DFT results

crystal, space group, functional, result
RbAg2VS4, P2, r2SCAN+rVV10, net magnetization 0.00 μ_B/atom
CeLuPaO6, No. 63, r2SCAN+U, crystallographic density D_x 9.23 g/cm^3; E_compound − E_competing phases 3 meV/atom